Simulation summary

PBEsol gives Hf2MnRh (space group P4/mmm) a compression modulus of 194 GPa.
PBEsol predicts that LiIn3As2S2 (space group P-4m2) has a directionally averaged hole effective mass (harmonic mean) of 0.128 m_e, a modulus of rigidity (Hill average) of 21.17 GPa, an isotropic Young's modulus in the Voigt–Reuss–Hill (VRH) scheme of 55.04 GPa, a C11 of 92.23 GPa and a C12 of 24.12 GPa.
r²SCAN+SOC gives Sc5Zn4Al (space group P4/mmm) an E_f of -0.44 eV per atom.
PBEsol gives FeCo4Ni2 (space group R3m) a D(E) averaged from about 0.2 eV below to about 0.2 eV above EF of 1.123 states/eV per atom, a spin polarization P close to the Fermi level of -59.87 % and a largest local spin magnetic moment μ_spin of 2.191 μB.